Calculated properties

r2SCAN+rVV10 predicts that Al0.54Hf0.41Ta0.05O1.75 glass (remark: a learned potential made the glass) has a material density of 6.48 g/cm3.
HSE predicts that Ga_Y in yttrium-oxygen glass (40 at.% Y and 60 at.% O) (remark: this method failed its lab check; a learned potential made the glass; the carrier often lies away from the defect) has a site-to-site standard deviation of the ε(+1/0) transition level relative to the valence band maximum of 0.30 eV.
r2SCAN+rVV10 predicts that hafnium aluminum oxynitride glass (Hf0.89Al0.11O0.912N0.688) (remark: a learned potential made the glass) has a dielectric constant (electronic part) of 5.54 and an εs of 24.2.
r2SCAN+rVV10 gives amorphous In72Si22Ge6 oxide (remark: a learned potential made the glass) a material density of 5.73 g/cm3.